Formula; Symmetry; System; Theory; Density of states within about 0.2 eV of the Fermi level [states/eV per atom]; Mean Fermi velocity [10⁵ m/s]; Drude plasma energy (mean over directions) [eV]; Drude plasma energy (in the basal plane) [eV]; Resistivity times mean free path, ρλ (mean over directions) [10⁻¹⁶ Ω m²]; Resistivity times mean free path, ρλ (in the basal plane) [10⁻¹⁶ Ω m²]
SrLiO2; P4/mmm; on the lattice of SrAgO2; r²SCAN; 1.208; 1.809; 3.161; 3.793; 10.96; 7.814